When intermetallic Nb5Cr4Al (space group P4/mmm) is calculated with SevenNet-0 (machine-learned potential), the enthalpy of formation is -0.04 eV atom⁻¹. When Cl at the O position (Cl_{O}) (site 2 of 7) in magnesium zinc oxide (Mg4Zn3O7) (space group Imm2) (7.14% Cl substitution) is calculated with HSE06, the calculated largest energy gap near the Fermi level is 2.657 eV and the calculated HOMO-LUMO gap is 0.000 eV. When HfZr2AuN (space group P4/mmm) is calculated with HSE06, the bulk modulus is 177 GPa. When the (10-10) surface plane of intermetallic Ti5Co (space group P63/mmc) (14.1-Å-thick slab) is calculated with HSE06, the average DOS within approximately ±0.2 eV of the Fermi level is 0.838 states/eV per atom. When ordered Cs0.5Na2.5As (space group Immm) is calculated with r²SCAN, the average volume per atom is 33.1 A^3/atom. We ran optPBE-vdW on the (110) surface plane of Ag2GeSbS4 (space group Pmn21) (10.3-Å-thick slab) (remark: doubtful: it includes the strain energy of another functional's geometry) and found that its surface energy is 0.10 J m⁻². We ran r²SCAN on Mg at the Cd position (Mg_{Cd}) in cubic perovskite CsCdF3 (1-in-7 replacement) and found that its unit cell dimension a is 4.437 Å, its doped-site bond distance d_avg, averaged over the 6 nearest neighbours is 2.044 Å and its relative change in volume per atom is -3.338 %. When the (111) surface plane of intermetallic IrRh3 (space group Pm-3m) (4.4-Å-thick slab) is calculated with optB88-vdW (remark: doubtful: it includes the strain energy of another functional's geometry), the surface energy is 2.32 J m⁻².